Calculated properties

neutral Cu atom interacting with a neutral Pd atom in vacuum, lowest electronic state found, head-on collision, vs. center-of-mass energy / scalar-relativistic CCSD(T) (remark: not checked against measurements) / distance of closest approach at 10 eV: 1.533 Å / distance of closest approach at 100 eV: 1.064 Å
amorphous In-Zn oxide (In:Zn = 1:3), Zn atom (bonded to 4 O at 1.94 to 2.00 Å), defect-free, quenched sample 3 / r2SCAN with semicore states (remark: such values missed their lab check; a learned potential made the glass) / ⁶⁷Zn NQCC (C_Q): 17.9 MHz
gaseous FCO, name: fluoroformyl radical / B2GP-PLYP-D3(BJ)//ωB97X-D3(BJ) (remark: not checked against measurements) / IE_v: 11.22 eV / EA (vertical): 1.21 eV / adiabatic EA with a considerably stretched optimized anion: 2.30 eV / vertical detachment energy (VDE) of the highly stretched anion: 3.80 eV
amorphous oxide with a metal composition of In:Ga:Zn = 3:1:2, In atom (neighbours O at 2.02, 2.04, 2.05 and 2.08 Å; nearest metal Zn at 3.01 Å; 3.99 Å from the defect) at an O vacancy (charge +1; the missing O was bonded to 1 In, 2 Ga and 1 Zn; nearest metals In at 1.8 Å, Ga at 2.1 Å, Zn at 2.1 Å, Ga at 2.2 Å and In at 3.8 Å) / HSE06 on r2SCAN geometries (remark: not checked against measurements; a learned potential made the glass; it may ionize in a larger cell; this method's Ga and In couplings were 30 to 70% too small in two measured radicals; the isotropic part lacks core polarization; this form is never the stable one in HSE06) / isotropic hyperfine interaction with the indium-115 nucleus: 88.0 MHz / ¹¹⁵In A-tensor principal value (smallest by absolute value): 86.0 MHz / ¹¹⁵In hyperfine interaction along the principal axis of second-strongest coupling: 86.0 MHz / ¹¹⁵In A-tensor principal value (largest by absolute value): 91.0 MHz
SiF2 adsorbed on Si0.5Ge0.5(100)-(2×1), with one H on each dimer atom, coverage 0.82 per nm², reacted: its Si on 1 Ge and 1 Si, inserted into a surface bond, and in the surface 1 Ge-Si bond opened / r2SCAN+rVV10 (remark: not checked against measurements; one random arrangement of the alloy; other products may be lower) / adsorption energy of the reacted state relative to the gas-phase molecule (negative if exothermic): -2.00 eV
bare W(110), reaction Hf(NMe2)4 → C8H23HfN4* + H* (by C-H scission; Hf(NMe2)4 = tetrakis(dimethylamido)hafnium), 1.13 nm² cell / RPBE//r2SCAN+rVV10 (remark: not checked against measurements) / energy of the adsorbed products relative to the separated reactants: -0.83 eV
Ru (ruthenium) [P63/mmc], V substituting for Ru at the (10-12) coherent twin boundary / PBEsol on r2SCAN geometries (remark: not checked against measurements) / segregation energy at the smaller site in the fault plane (negative = bound): -0.391 eV
O vacancy near the interface of SiO2 on polar GaN surfaces, SiO2/GaN interface #2 (N-polar, (000-1)), 4.8 Å on the amorphous SiO2 side, bonded to 2 Si / hybrid DFT (HSE06) (remark: one site in one model; a metastable level; this method missed its lab check; includes rebonding) / defect transition level above the valence band of GaN for charge +1 → 0, without lattice relaxation after the transition: 3.85 eV / E_rel (q: +1 → 0, after the vertical transition): 2.91 eV / configuration coordinate displacement ΔQ for the +1/0 transition: 10.4 amu^½ Å
the aqueous cleavage of the Si-N bond of Si(NH2)3-NH2 (a cluster model of silicon nitride) by HF2⁻ with NH4⁺, 3 further explicit waters, etchant at 1 mol/L, its parts already together, associative path / ωB97M-V/C-PCM//B3LYP-D4 (remark: this method missed its lab check; the change with temperature is unreliable; ωB97M-V's Si-N barriers are far below those from measured etch rates) / log10 of the per-bond transition state theory rate in s⁻¹ at 80 °C with 1 M preformed etchant complex: 4.6
quartz (silica) [P3221], Ir interstitial (Ir_i), μ_tot(q = +3) = 0 μB, μ_tot(q = +2) = 1 μB, q = +2 in a metastable atomic configuration / DFT (r2SCAN) (remark: a lower electronic state was found; an unsure charge correction; one charge would lose its carrier to a band; such values missed their lab check) / Franck–Condon relaxation energy in charge state +3 after a vertical transition from charge state +2: 1.32 eV / HR factor, q = +3, starting at the q = +2 geometry: 61 / energy of the effective phonon mode at charge +3, 1D configuration coordinate for the +3/+2 transition: 17 meV / Franck–Condon relaxation energy in charge state +2 after a vertical transition from charge state +3: 1.61 eV / HR factor, q = +2, starting at the q = +3 geometry: 88 / energy of the effective phonon mode at charge +2, 1D configuration coordinate for the +3/+2 transition: 15 meV
surface-bound Co(CH3CH(CH2)NC(CH3)NCH(CH3)CH3) on cobalt (0001) / rev-vdW-DF2 / Bader charge on the adsorbate (net): -0.50 e / work-function difference between the surface with and without the adsorbate, one adsorbate per 1.33 nm²: -1.37 eV / largest harmonic frequency of the adsorbed species: 3048 1/cm
amorphous Si3N4 with 4.3 NH2 and 4.3 NH per 100 Å² of surface, MoCl5 adsorbed on a full inhibitor layer of CF3COOH (bound by CF3COOH + NH2* → C2O2F3* + NH3; 3.4 per nm²), less one molecule per cell,, simulation cell cross-section 1.16 nm² / r2SCAN+rVV10 (remark: not checked against measurements; one patch of a glass that a learned potential made; the slab has a lower form) / molecular adsorption energy (negative if bound): -1.12 eV
Zr(NEtMe)4 adsorbed on bare C54-TiSi2(001), coverage 0.64 per nm², intact / r2SCAN+rVV10 (remark: the thin slab distorts; the surface is metastable, as it has a lower form; a bond of the surface opens) / Bader charge on the adsorbate (net, positive for electron loss): -0.33 e / ΔΦ_ads: -0.74 eV
SiMe2Cl2 adsorbed on hydroxylated anatase TiO2(001), with 4.7 terminal OH per nm², coverage 0.78 per nm², intact / r2SCAN+rVV10 (remark: the real surface's reconstruction is left out) / Bader charge on the adsorbate (net, positive for electron loss): 0.20 e / vacuum level shift upon adsorption: -0.27 eV
monolayer H-WSTe (S–W–Te, S side down) stacked on monolayer MoSe2 in the AbA CbC configuration, stacking order: bottom → top, anions: uppercase, in-plane lattices: strained to match / HSE06-D3(BJ) on r2SCAN+rVV10 geometries (remark: not checked against measurements; sensitive to the layer spacing, which this method didn't relax) / energy difference ΔE with respect to the AbA BaB stacking order: 9.52 meV per unit cell
tetragonal (P42/nmc) HfO2 with Ce on 12.5% of the cation sites, with the dopants filling adjacent cation planes in turn, normal to the polar phase's b axis, stress-free, Hf28Ce4O64 cell / r2SCAN+rVV10 / theoretical density: 10.085 g/cm^3 / effective polar phonon frequency: 148 1/cm
clean NiAl(110), surface Al atom (bonded to 6 Ni and 3 Al, and to Cl of the adsorbate; 0.1 Å above the adsorbate-free surface's top heavy atom; one of 4 alike) beside intact adsorbed HfCl4, coverage = 1.08/nm2 / r2SCAN+rVV10 / smallest bond length d(Al–Ni): 2.48 Å / length of the longest aluminum–nickel bond: 2.63 Å / d_min(Al–Al): 2.87 Å / upper end of the Al–Al bond-length range: 3.00 Å / distance from surface Al to the bonded Cl atom of the adsorbate: 2.60 Å
cubic boron nitride, P replacing B (PB), charge state +1, 1 unpaired electron, free-carrier scattering neglected, defect concentration 1 × 10²⁰ cm⁻³ / HSE06 (partly with r2SCAN force constants) + T-matrix and Boltzmann transport (remark: the same calculation in r2SCAN missed its lab check on dopants that give free carriers; the defect's scattering is probably a little low; leaves out scattering by the defect's spin or reorientation) / lattice thermal conductivity κL at 300 K including only the force-constant perturbation of the defect: 656 W/m-K
Mo native oxide, modeled as a-MoO3 with 4.1 OH/nm², MoO2Cl2 adsorbed on a full inhibitor layer of (dimethylamino)trimethylsilane (bound by SiMe3(NMe2) + H* → SiC3H9* + C2H7N; 2.7 per nm²), at a gas pressure of 10 Pa, in a 1.46 nm² simulation cell / transition-state theory on optB88-vdW//r2SCAN+rVV10 (remark: not checked against measurements; a surface atom is drawn up, over an unknown barrier; one patch of a glass that a learned potential made; with estimated vibrations) / log10(θ) at adsorption-desorption equilibrium for the intact molecule, 400 °C, reactions ignored: -10.5
reaction TaF3(g) + e⁻ → TaF2⁺(g) + F(g) + 2e⁻ / B2GP-PLYP-D3(BJ)//ωB97X-D3(BJ) (remark: not checked against measurements) / thermodynamic threshold energy at 0 K: 14.64 eV
bare (10-10) facet of hexagonal wurtzite ZnO, C atom (in C3H8N; bonded to 2 H, N and C) of the adsorbed product of the step Hf(NEtMe)4 → Hf(NEtMe)3* + NEtMe*, coverage = 0.75/nm2 / HSE06 ΔSCF on r2SCAN+rVV10 geometries (remark: not checked against measurements; the product may have lower forms) / ΔBE(C 1s) vs. gas-phase TEMAHf (reference C bonded to 2 H, N and C): -0.71 eV
transition state of the gas-phase abstraction Ni(tmeda)Cl2 + CH3 → Ni(CH3N(CH3)CH2CHN(CH3)CH3)Cl2 + CH4, doublet path; tmeda: tetramethylethylenediamine / ωB97X-D3(BJ) (remark: spin-contaminated) / length of the breaking C–H bond: 1.31 Å / Mayer bond order for the C-H bond being cleaved: 0.50 / incipient C–H bond distance: 1.40 Å / Mayer bond order of the forming C-H bond: 0.54
perovskite polymorph of SrTiO3, (110) film at -3% biaxial strain, space group Imm2 / DFT (PBEsol) (remark: not checked against measurements) / lowest optical phonon frequency at q = 0 (20-atom cell, no non-analytic correction): 72 1/cm / maximum optical phonon frequency at Γ (20-atom cell, LO–TO splitting neglected): 856 1/cm
clean Mo(110), P atom (bonded to 4 Mo of the surface) of reacted PH3 (split into P (on Mo) and 3 × H (on Mo)), coverage = 0.89/nm2 / PBEsol ΔSCF on r2SCAN+rVV10 geometries (remark: not checked against measurements; other products may be lower) / shift in P 2p3/2 core ionisation energy (binding energy plus adsorbate-free surface work function) relative to phosphorus attached to 3 H in PH3 gas: -4.07 eV
the gas-phase reaction NbI3 → NbI2 + I / CCSD(T)//PBE0-D3(BJ) (remark: not checked against measurements) / heat of reaction, ΔH, at 298 K: 283.0 kJ/mol
amorphous HfO2 surface with an OH density of 6.7 nm⁻², reaction O-H* + Hf(NMe2)4 → O-Hf(NMe2)3* + HNMe2 (Hf(NMe2)4 = tetrakis(dimethylamido)hafnium) at a full inhibitor layer of butylamine (bound by BuNH2 + OH* → C4H10N* + H2O; 4.2 per nm²), less one molecule per cell,, simulation cell cross-section 1.19 nm² / HSE06-D3(BJ)//r2SCAN+rVV10 (remark: not checked against measurements; one patch of a glass that a learned potential made; the separated products may be too high) / ΔE_rxn (separated reactants → separated products): -1.03 eV
ZrSiO4 [I41/amd], Sn on Zr's site / r2SCAN with HSE06 band edges (remark: such peaks were too low in GaN) / emission peak energy for radiative hole capture in charge state -2: 3.92 eV
AlN(10-10) with NH2 and H coadsorbed one per site on all first-layer Al and N atoms respectively, band of the bend of NH bonded to three Al (the highest in wavenumber of 3 such; one mode per cell) at the reacting site after the step N-H* + HfCl4 → N-HfCl3* + HCl, supercell cross-section 0.9 nm² / r2SCAN+rVV10 (remark: not checked against measurements; noisy force constants; the product may have lower forms) / absolute IR intensity A per cell (E-field perpendicular to the surface): 0.3 km/mol
neutral Ar atom interacting with a neutral Hf atom in vacuum, lowest electronic state found, head-on collision, vs. center-of-mass energy / scalar-relativistic CCSD(T) (remark: not checked against measurements) / distance of closest approach at 300 eV: 0.831 Å / distance of closest approach at 1000 eV: 0.591 Å
adsorbed Al(C2H5)2Br on Al-terminated Al3Ta(110) / r2SCAN+rVV10//rev-vdW-DF2 (remark: the same calculation in rev-vdW-DF2 missed its lab check on binding energies; some starts fell apart, so it may be short-lived) / harmonic-oscillator adsorption free energy at 10 Pa, 200 °C: -0.49 eV / harmonic-oscillator adsorption free energy at 10 Pa, 300 °C: -0.20 eV / harmonic-oscillator adsorption free energy at 10 Pa, 400 °C: 0.08 eV
amorphous oxide with a metal composition of In:Ga:Zn = 2:1:1, hydroxyl's O at interstitial H (charge +1) / HSE06 on r2SCAN geometries (remark: such values missed their lab check; a learned potential made the glass; some sites aren't minima in HSE06; some sites include a lasting rearrangement of the glass) / size of the quadrupole coupling C_Q of ¹⁷O (mean over the 4 sites where it's bonded to 1 In, 1 Ga and 1 Zn): 4.11 MHz
amorphous SiCN:H with a hydrogen content of 39 at.% (simulation cell Si36N22C28H54), reaction Si-H + H2 → Si-H + H2 of one molecule with one Si-H bond, at one 1.48 Å bond picked for a low transition state, with the attacked Si bonded to 1 H and 3 C, and the leaving H to 1 Si, in the product / r2SCAN+rVV10 (remark: the glass is a bond-switching model) / Si···H separation of the attacked centre and the guest molecule's attacking atom: 1.48 Å